Simulation summary

At the PBEsol level, the neutral indium vacancy in ScCu$_2$InO$_4$ [P-3m1] (biaxially strained by -1% in the (0001) plane, cell of 32 atoms) shows a cell spin magnetic moment of 3 μ_B and a maximum local spin moment of 0.216 μ_B.
According to SCAN, the neutral oxygen vacancy (next to 3 Mg and 1 Ti) in inverse spinel Mg$_2$TiO$_4$ [Imma] (supercell of 28 atoms) (remark: doubtful: the moment doesn't fit the electron count, so bands are partly filled on this k-mesh) has a cell spin magnetic moment of 1.811 μ_B and a maximum local spin moment of 0.337 μ_B.
At the PBEsol level, the neutral magnesium vacancy in ordered Mg$_{0.5}$Zn$_{0.5}$O [P3m1] (supercell of 36 atoms) shows a cell spin magnetic moment of 1.962 μ_B and a maximum local spin moment of 0.241 μ_B.
At the PBEsol+U level, Pd substituting for Cu in Cu2InAlO4 [C2/m] (25% Pd) shows a cell spin magnetic moment of 0.999 μ_B and a maximum local spin moment of 0.403 μ_B.
At the PBE+D3(BJ) level, the neutral molybdenum vacancy in ordered W$_{0.5}$Mo$_{0.5}$O$_2$ [P-6m2] (supercell of 24 atoms) (remark: doubtful) shows a cell spin magnetic moment of 0.122 μ_B and a maximum local spin moment of 0.029 μ_B.
At the r2SCAN level, a neutral C vacancy in CoCO3 [R-3c] (40-atom cell) (remark: doubtful: the moment doesn't fit the electron count, so bands are partly filled on this k-mesh) shows a cell spin magnetic moment of 0.992 μ_B and a maximum local spin moment of 2.619 μ_B.
According to LDA, Se replacing Br (Se_Br) in As1 Br2 Rb1 Sn2 [No. 187] (1 in 8) (remark: doubtful) has a cell spin magnetic moment of 0.000 μ_B and a maximum local spin moment of 0.000 μ_B.
According to LDA, a neutral tin antisite on the gold site in MgAgAs-type ScAuSn (supercell of 24 atoms) (remark: doubtful: the moment doesn't fit the electron count, so bands are partly filled on this k-mesh) has a cell spin magnetic moment of 0.752 μ_B and a maximum local spin moment of 0.075 μ_B.
According to PBEsol, a praseodymium atom occupying a manganese lattice site in MnZnO$_3$ [R32] (1-in-8 replacement) has a cell spin magnetic moment of 2 μ_B and a maximum local spin moment of 2.256 μ_B.
At the WC level, an indium atom occupying a cadmium lattice site in CdPtF$_6$ [R-3] (1-in-4 replacement) (remark: doubtful) shows a cell spin magnetic moment of 0.413 μ_B and a maximum local spin moment of 0.080 μ_B.
At the vdW-DF-cx level, the neutral zinc vacancy (site 5 of 6) in Zn$_6$SSe$_3$Te$_2$ [P3m1] (supercell of 36 atoms) (remark: doubtful: the moment doesn't fit the electron count, so bands are partly filled on this k-mesh) shows a cell spin magnetic moment of 0.737 μ_B and a maximum local spin moment of 0.202 μ_B.
According to PBE, a neutral Si vacancy (site 1 of 3) in Ge3Si3N8 [Pm] (28-atom cell) has a cell spin magnetic moment of 4 μ_B.